[PBEsol] CuNiCo2 (I-4m2) (remark: without LO-TO splitting): highest Γ-point phonon frequency = 281 cm^-1
[PBEsol] Pt3Fe (P4/mmm), substitutional Sb impurity at the Fe site (SbFe), substitution level 1/8: DOS near E_F (about ±0.4 eV) = 0.913 states/eV per atom, spin polarisation of the electronic states near the Fermi level = -4.39 %, total spin moment m_s of the cell = 4.825 Bohr magnetons, maximum atom-resolved spin moment = 3.341 Bohr magnetons
[PET-MAD-S 1.6 (machine-learned potential)] PtIr2(100) slab (I4/mmm), 8.2 Å thin film: E_surf = 2.60 J/m2
[r2SCAN] PtCeSi(100) slab (I4_1md), 6.1 Å thin film: DOS near E_F (about ±0.2 eV) = 2.377 states/eV per atom
[PBEsol] GeSi3(001) slab (Pmmn), 10.9 Å slab, dangling bonds saturated with H: calculated min. direct gap = 1.052 eV
[HSE06] Ni3Pt2CoFe (P2/m) (remark: doubtful: it includes the strain energy of another functional's geometry): energy relative to the composition-weighted average of Co2Pt2Ni3 and Fe2Pt2Ni3 in their R-3m forms = -39.77 meV/atom
[HISS] CuAg2Au5(100) slab (I4/mmm), 8.0 Å thin film: calculated band gap = 0.00 eV
[PBEsol] Zr3Fe2Cu, (110) film, about 9 Å thick: length of lattice vector a = 4.421 angstrom, b lattice parameter = 9.696 angstrom, mean nearest-neighbour distance = 2.578 angstrom, thickness between the outermost atoms = 6.758 angstrom
[HSE06] K2HfH6 (P-62m, No. 189), K-site Rb, 1 of 12 replaced: energy of substitution = 0.22 eV
[r2SCAN] Pd8AuZn2 (Immm), Cd substituting for Zn, 1 in 6: DOS near E_F (about ±0.4 eV) = 0.893 states/eV per atom
[HISS] FeSeS(010) slab (P2_1/c), 13.8 Å thin film (remark: doubtful: the k-points may have missed a band edge, or a crossing of bands): ionisation energy = 6.03 eV
[r2SCAN] ZrBi2CaO6 (R3), substitutional Cd impurity at the Bi site (CdBi) (site 2 of 2), substitution level 1/8: energy of substitution = 1.44 eV